First-principles data

MgGa8Al2 (P-1, No. 2) by r²SCAN → formation energy 0.06 eV per atom